r2SCAN+rVV10 gives Cs₅V₂S₆ (C2/c) a net spin moment of 0.0 μB per atom.
r2SCAN+rVV10 gives Li2CeAcTe4 (P2/m) a net spin moment of 0.0 μB per atom.